DFT results

HSE06 run on (100) As1 In3 Sb2 surface (No. 119), 4.5 Å slab finished: ionization energy = 5.17 eV
PBE+D3(BJ) run on Cr1 Ge1 Te3 (No. 148), two-dimensional structure, 1-layer finished: cleaving energy = 0.44 J m-2
r²SCAN run on (110) O2 Ta1 surface (No. 141), 5.7 Å slab finished: electronic density of states near the Fermi level (within about 0.2 eV) = 0.360 states/eV per atom
r²SCAN run on (110) S1 Se1 Sr2 surface (No. 123), 6.2 Å slab finished: electron affinity (EA) = 1.69 eV
PBE run on (100) Mg1 O3 Si1 surface (No. 12), 5.2 Å slab finished: average nearest-neighbour interatomic distance = 1.781 angstrom, separation of the film's two opposite outermost atomic planes = 3.947 angstrom, minimum distance between any two atoms = 1.640 angstrom
PBE run on TiSi2, (001) film, about 9 Å thick, with Zr for the outermost Ti finished: average nearest-neighbour interatomic distance = 2.564 angstrom, vertical height h between the lowest and highest atoms = 6.865 angstrom, nearest-neighbour separation between a substitutional atom and the host film = 2.736 angstrom
PBE run on (110) Al2 Ni1 Ru1 surface (No. 123), 4.2 Å slab (remark: doubtful: it includes the strain energy of another functional's geometry) finished: surface energy = 2.02 J m-2
PBEsol run on Ge2 N4 Si1 (No. 11), neutral missing Ge atom (VGe) (site 2 of 2), 28-atom simulation cell finished: total spin magnetic moment of the cell = 4 μB
LDA run on Al6 Ni1 (No. 166) finished: electronic density of states near the Fermi level (within about 0.2 eV) = 0.389 states/eV per atom
revPBE run on (001) S2 Si1 surface (No. 205), 5.7 Å slab (remark: doubtful: the cells may differ in a second way, such as a distortion that only some of them made, so their differences needn't come from the stated change) finished: ionization energy = 5.72 eV
PBEsol run on La2Cl3Br3 (Pm), Se substituting for Cl (next to 4 Br, 4 Cl and 3 La), 16.7% Se finished: unit cell dimension a = 7.531 angstrom, lattice constant b = 4.396 angstrom, lattice parameter c = 7.830 angstrom, doped-site bond distance d_avg, averaged over the 11 nearest neighbours = 3.327 angstrom, relative change in mean atomic volume = 1.858 %
PBE0@PBE run on (110) 3C-SiC surface (No. 216), hydrogen-terminated film, 6.2 Å thick finished: calculated minimum direct energy gap = 4.082 eV; vs experimental value: bulk SiC (3C, F-43m): smallest direct gap 5.8 eV (X5v-X1c critical point transition, assigned with band calculation, reflectivity)